orthorhombic CrIr2 [Cmcm], (001) surface plane, 4.2 Å thin film by r2SCAN meta-GGA => surface formation energy 2.6 J/m^2
tetragonal Nb2MnPd [P4/mmm], (110) surface plane, 8.1 Å thin film by PET-OMat-S (machine-learned potential) => surface formation energy 1.9 J/m^2
hexagonal Mo3InS3 [P63/m], (0001) surface plane, 4.4 Å thin film by r2SCAN+SOC (remark: doubtful: it includes the strain energy of another functional's geometry) => surface formation energy 0.9 J/m^2
tetragonal ZrTa2N [P4/nmm], (100) surface plane, 4.9 Å thin film by r2SCAN meta-GGA => surface formation energy 2.6 J/m^2
orthorhombic Cs3AuGe4 [Pmmn], (100) surface plane, 17.8 Å thin film by r2SCAN+D3(BJ) (remark: doubtful: it includes the strain energy of another functional's geometry) => surface formation energy 0.4 J/m^2
monoclinic SrSb2 [P21/m], (110) surface plane, 12.7 Å thin film by r2SCAN+SOC (remark: doubtful: it includes the strain energy of another functional's geometry) => surface formation energy 0.5 J/m^2
rhombohedral Zr4C3P [R-3m], (11-20) surface plane, 8.4 Å thin film by HSE06 hybrid DFT (remark: doubtful: it includes the strain energy of another functional's geometry) => surface formation energy 2.9 J/m^2
tetragonal Sc5SiSe4 [I4/m], (100) surface plane, 17.1 Å thin film by r2SCAN meta-GGA => surface formation energy 0.9 J/m^2
tetragonal MgYGe [I4/mmm], (001) surface plane, 22.7 Å thin film by HSEsol (remark: doubtful: it includes the strain energy of another functional's geometry) => surface formation energy 1.0 J/m^2
γ-MnO2 [C2/m], (001) surface, 19.6 Å film by DFT-LDA (remark: not the ground state; doubtful: it includes the strain energy of another functional's geometry) => surface formation energy 1.0 J/m^2
rhombohedral AgCuF6 [R-3], (11-20) surface plane, 13.1 Å thin film by HSE06 hybrid DFT (remark: doubtful: it includes the strain energy of another functional's geometry) => surface formation energy 0.6 J/m^2
tetragonal BaPt4Si4 [I4/m], (100) surface plane, 8.4 Å thin film by BLYP (remark: doubtful: it includes the strain energy of another functional's geometry) => surface formation energy 0.9 J/m^2